Calculated properties

| Compound | Theory | Remark | Reaction energy with each species adsorbed separately [eV] |
|---|---|---|---|
| reaction Ru(Cp)* → Ru(cyclo[CCHCHCHCH])* + H* on Ru(10-11) | rev-vdW-DF2 | this method puts whole depositions too far uphill | -0.16 |
| reaction Mo((CH3)3CN)2* + O* → Mo(CH3C(CH2)(CH3)N)((CH3)3CN)* + OH* on Mo(111) | optB88-vdW//rev-vdW-DF2 | this method puts whole depositions too far uphill | 0.52 |